DFT results

| Formula | Symmetry | System | Functional | Remark | Result |
|---|---|---|---|---|---|
| Co$_{2}$ZnZr | P4/mmm | Mg-for-Zn substitution, 1 of 8 replaced | BEEF-vdW | doubtful: it includes the strain energy of another functional's geometry | substitution energy 0.4 eV |
| Fe$_{4}$Ni$_{5}$Pt$_{3}$ | Amm2 | neutral Pt vacancy (next to 6 Fe and 6 Ni), supercell size: 24 atoms | DFT (r2SCAN) | - | density of states within about 0.4 eV of the Fermi energy 0.772 states/eV per atom; spin polarization near E$_{F}$ -61.36 %; net μ$_{spin}$ per cell 34.96 Bohr magnetons; largest atomic spin magnetic moment 3.296 Bohr magnetons |
| AgAsO$_{4}$Zn | I$\bar{4}$ | (100) facet, 7.5 Å thin film | HISS+SOC | - | electron affinity (EA) 4.6 eV |
| Cl$_{2}$PtS$_{2}$ | C2/m | sheet, 4-layer-thick film | r2SCAN+D3(BJ) | - | cleavage energy E$_{cl}$ 0.3 J m-2 |
| Ge3Si2C | I-4m2 | (100) surface, 7.4 Å film, hydrogen-capped | DFT (LDA) | - | ionization energy 4.2 eV |
| Cu$_{2}$LiSe$_{4}$Ta | P$\bar{4}$2m | W-for-Ta substitution, 1 of 4 replaced | sX-LDA | - | calculated maximum gap around the Fermi energy 0.928 eV; calculated HOMO-LUMO energy gap ΔE$_{HL}$ 0.632 eV; net μ$_{spin}$ per cell 1 Bohr magnetons; largest atomic spin magnetic moment 0.812 Bohr magnetons |
| two-layer pseudowollastonite (monocalcium silicate) | - | Cu-for-Ca substitution (site 2 of 2), 1 of 6 replaced | HSE06+SOC | doubtful | calculated maximum gap around the Fermi energy 3.836 eV |
| La$_{8}$PdSn$_{2}$ | - | (001) film, thickness ≈ 13 Å, indices referred to the ordered cell | PBEsol+SOC | - | E$_{vac}$ − E$_{F}$ 3.0 eV |
| ordered Zr$_{0.5}$Ti$_{0.5}$Te$_{2}$ | P2/m | - | DFT (LDA) | - | density of states within about 0.4 eV of the Fermi energy 0.468 states/eV per atom |
| CuRuSr$_{2}$Zn$_{6}$ | C2/m | - | MS-B86bl | - | density of states within about 0.4 eV of the Fermi energy 0.441 states/eV per atom |
| BaITe | Immm | (010) facet, 6.5 Å thin film | r2SCAN+D4+SOC | doubtful: it includes the strain energy of another functional's geometry | surface energy σ 0.2 J m-2 |
| ZnAlPS | - | (11-20) film, about 13 Å thick (on the ordered crystal's own axes) | DFT (r2SCAN) | - | ionization energy 6.0 eV |
| Ga4Al3P3As4 | Cm | neutral H interstitial, 28-atom cell | DFT (LDA) | - | calculated maximum gap around the Fermi energy 0.843 eV; calculated HOMO-LUMO energy gap ΔE$_{HL}$ 0.000 eV |
| Mg2Cd4SeTe5 | Pmm2 | neutral Cd vacancy (site 3 of 4), 24-atom cell | optPBE-vdW | doubtful: the moment doesn't fit the electron count, so bands are partly filled on this k-mesh | net μ$_{spin}$ per cell 0.609 Bohr magnetons; largest atomic spin magnetic moment 0.100 Bohr magnetons |
| Be$_{2}$Cd$_{2}$SSe$_{4}$Zn | Cm | - | DFT (LDA) | doubtful: it includes the strain energy of another functional's geometry | mixing energy relative to Be$_{2}$Cd$_{3}$SSe$_{4}$ and Be$_{2}$Zn$_{3}$SSe$_{4}$ in the Imm2 structure 5.317 meV atom⁻¹ |
| SnGe6Si9 | Pm | - | DFT (r2SCAN) | - | a-axis lattice constant 6.824 Å; b 3.938 Å; lattice parameter c 13.03 Å |
| Mg2Zn3STe4 | R3m | (11-20) surface, 6.4 Å film | PET-OMat-S+D3(BJ) (machine-learned potential) | - | surface energy σ 0.5 J m-2 |
| ordered Sn$_{0.5}$Ge$_{0.5}$Te | Cmcm | - | r2SCAN+rVV10 | - | density of states within about 0.4 eV of the Fermi energy 0.247 states/eV per atom; mixing energy relative to GeTe and SnTe in the I4/mmm structure 9.922 meV atom⁻¹ |
| Co$_{4}$CuNb | F$\bar{4}$3m | neutral Cu vacancy, supercell size: 24 atoms, reference: pure elements | hybrid DFT (HSE06) | doubtful: it includes the strain energy of another functional's geometry | formation energy 1.7 eV |
| CNZr$_{6}$ | P$\bar{3}$1c | P-for-N substitution, 1 of 4 replaced | DFT (LDA) | doubtful: it includes the strain energy of another functional's geometry | substitution energy 2.3 eV |
| Y5RuCu4 | P4/mmm | - | DFT (r2SCAN) | - | formation energy from the elements -0.3 eV/atom |
| Lu$_{2}$Ge$_{2}$O$_{7}$ (lutetium digermanate) | C2/m | - | DFT-PBEsol | - | bulk modulus B 137 GPa |
| pyrochlore calcium pyroniobate | - | Cu-for-Ca substitution, 1 of 8 replaced | DFT (r2SCAN) | - | substitution energy 6.3 eV |
| Bi$_{3}$Ga$_{3}$Zr$_{10}$ | P$\bar{6}$2m | neutral Bi vacancy, supercell size: 32 atoms | HSE03 | - | density of states within about 0.4 eV of the Fermi energy 0.625 states/eV per atom |